First-principles data

crystal & symmetry & case & functional & remark & result & observed \\
\hline
gallium aluminum antimonide (Ga3AlSb4) & P3m1 & - & RPBE & - & calculated band gap 0.00 eV & - \\
strontium lanthanum nickel oxide (SrLaNi3O7) & Cm & - & r2SCAN & - & net moment 0.00 μB/atom & - \\
Mg-In compound MgIn3 & P4/mmm & started as P4/mmm & PBE+D3(BJ) & doubtful & mean Fermi velocity 9.383 10⁵ m/s & - \\
Sr2AsF & P4/mmm & -3% biaxial strain in the (001) plane & r2SCAN & - & energy relative to the unstrained cell 24.58 meV/atom; mean in-plane stress, positive in tension -5.120 GPa & - \\
lanthanum cobalt oxide (LaCoO3) & Imma & spins ferromagnetic & PBE & - & net moment 0.26 μB/atom & LaCoO3 (phase not stated): saturation moment per atom = 0.14 μB (film, 10 K, epitaxially strained on LSAT(111)) \\
scandium gallium nitride (ScGaN2) & P4/mmm & on the lattice of ScInN2 & PET-OMAD-S (machine-learned potential) & - & bulk modulus 108 GPa & - \\
Li-Pd-Al compound LiPdAl2 & Fm-3m & - & PBEsol & - & energy of formation -0.65 eV/atom & - \\
PdPTe & Cm & -1% uniaxial strain along [100] & LDA & - & volume 19.2 Å³/atom & - \\